| Formula | System | Method | Remark | Result |
|---|---|---|---|---|
| interstitial oxygen near the interface between amorphous HfO2 and the underlying amorphous InGaZn4O7 | 4.3 Å into the amorphous HfO2 from interface 1, bonded to 2 Hf + 1 O at charge +2, bonded to 3 Hf at charge -2 | DFT-r2SCAN | one site in one model; one charge is only metastable; the glass itself may hold the carrier; not converged with the cell's size; the same calculation in HSE06 missed its lab check | ε(+2/0) − E_VBM, a-InGaZn4O7 0.04 eV; ε(+1/0) − E_VBM, a-InGaZn4O7 -0.64 eV; ε(0/-1) − E_VBM, a-InGaZn4O7 1.48 eV |
| near-interface Al_Zn plus H in an a-Al2O3/a-InGaZn4O7 stack | 0.1 Å into the amorphous InGaZn4O7 from interface 1 | DFT-HSE06 | one site in one model; a metastable level; the passivant doesn't stay bonded at the defect; this method missed its lab check | ε(+1/0) − E_VBM, a-InGaZn4O7 1.27 eV |